Simulation summary

formula, space group, theory, result
BaCe₂CoS₅, I4/mcm, DFT (r2SCAN), conduction-band effective mass 3.30 m₀
Ba₂Pd₃In, R3̄m, DFT (r2SCAN), Pd–In nearest-neighbor distance 2.83 Å; Ba–Pd nearest-neighbor distance 3.25 Å
ordered Ta₀.₆₂₅Nb₀.₃₇₅, P4/mmm, DFT (r2SCAN), DOS at EF with SOC 1.33 per eV per atom; atomization energy per atom with SOC 7.08 eV per atom
LiMg(NH₃)₂(BH₄)₃, P6₃/m, hybrid DFT (HSE06), calculated electronic band gap 7.89 eV
CrCoNi, Imm2, DFT (r2SCAN), "plasma frequency ωp 2.88 eV; vF,rms 2.09 ×10⁵ m/s; product of electrical resistivity ρ and carrier mean free path λ 13.7 ×10⁻¹⁶ Ω m²; lowest free-carrier plasma energy 2.36 eV; Drude plasma energy (maximum over directions) 3.28 eV; ρ0λ along the best axis 11.1 ×10⁻¹⁶ Ω m²"
NaHP₂O₆, C2/c, r2SCAN shifted to the HSE06 gap, refractive index extrapolated to infinite wavelength 1.48; optical permittivity ε_opt 2.20; real refractive index (589 nm) 1.49; long-wavelength Δn 0.057; birefringence (λ = 589 nm) 0.059; constringence 81
Fe6Ga2B, P-62m, DFT (r2SCAN), magnetization 1.68 T; electron spin polarisation at εF -71 %
CaRh₂GaSn, P4/nmm, DFT (r2SCAN), unscreened Drude plasma energy 3.83 eV; lowest bare plasma energy over all polarisations 3.24 eV; energy of the lowest plasmon mode 13.19 eV; Q_LSP (−ε′/ε″) at 633 nm 0.29; total solar absorptance of an opaque surface 39 %; visible transmittance T_vis at a film thickness of 10 nm 30 %
MoPt₅Zn₄, P4/mmm, DFT (r2SCAN), atomic volume 14.4 Å³ per atom
BaPt₂SnBi, P2₁/m, r2SCAN+rVV10, worst-axis resistivity scaling figure of merit ρ0 × λ 51.9 ×10⁻¹⁶ Ω m²
V₃MoCr₂, P4/mmm, DFT (r2SCAN), ⟨μ_spin(Cr)⟩ including induced moments 1.7 μ_B
Ba₂LaMg, P4mm, DFT (r2SCAN), atomic volume 47.1 Å³ per atom
Sr2BiTe, Cmcm, r2SCAN+rVV10, EFG Vzz (Bi) 63.5 ×10²¹ V/m²; η of the EFG at Bi 1; unsigned quadrupole coupling constant (QCC) of Bi 648 MHz; highest NQR transition frequency for Bi 98.8 MHz; EFG Vzz (Te) -1.24 ×10²¹ V/m²; η of the EFG at Te 0.09
BaCuScTeSe₂, Cmcm, r2SCAN+rVV10, EFG Vzz (Ba) 2.66 ×10²¹ V/m²; η of the EFG at Ba 0.06; unsigned quadrupole coupling constant (QCC) of Ba 15.2 MHz; highest NQR transition frequency for Ba 7.59 MHz; EFG Vzz (Cu) 1.32 ×10²¹ V/m²; η of the EFG at Cu 0.55
Pd₃AgSb₈, R3̄, DFT (r2SCAN), real dielectric function ε1(633 nm) -1.7; Im(ε) at 633 nm 32
Ca₄Pd₃Ag, P4/mmm, DFT (r2SCAN), PDOS(EF) of calcium 3d orbitals per eV per atom of Ca 0.23; PDOS(EF) of palladium 4d orbitals per eV per atom of Pd 0.085; PDOS(EF) of silver 4d orbitals per eV per atom of Ag 0.018
Cs₂Pu₃O₈(TeO₃)₂, P1̄, hybrid DFT (HSE06), calculated electronic band gap 2.80 eV
UOBr₃, C2/m, r2SCAN+rVV10, electron density-of-states effective mass 17 m₀; conduction band effective density of states Nc at room temperature 1.7e+21 per cm³; CB1–CB2 separation within the CBM spin channel 0.25 eV; hole effective mass mh* 14 m₀; hole DOS effective mass 11 m₀; valence band effective density of states Nv at room temperature 8.8e+20 per cm³
Na2AgPbCl8, P-1, r2SCAN+rVV10, electron density-of-states effective mass 16 m₀; conduction band effective density of states Nc at room temperature 1.6e+21 per cm³; CB1–CB2 separation within the CBM spin channel 0.12 eV; hole effective mass mh* 12 m₀; hole DOS effective mass 11 m₀; valence band effective density of states Nv at room temperature 8.7e+20 per cm³
LaAgSn, P6₃mc, DFT (r2SCAN), EFG Vzz (Sn) 3.09 ×10²¹ V/m²; η of the EFG at Sn 0.00
LaTiSi₂O₇, C2, r2SCAN+U, calculated electronic band gap 2.12 eV
LaYAu₂, P4/mmm, DFT (r2SCAN), "plasma frequency ωp 4.70 eV; vF,rms 5.67 ×10⁵ m/s; product of electrical resistivity ρ and carrier mean free path λ 13.6 ×10⁻¹⁶ Ω m²; lowest free-carrier plasma energy 3.46 eV; Drude plasma energy (maximum over directions) 5.21 eV; ρ0λ along the best axis 11.4 ×10⁻¹⁶ Ω m²"
PbMnPtO6, P-31c, DFT (r2SCAN), net magnetization 0.00 μB/atom
LiTlCeBr₆, P3̄1c, DFT (r2SCAN), r²SCAN energy gap without spin-orbit interaction 0.71 eV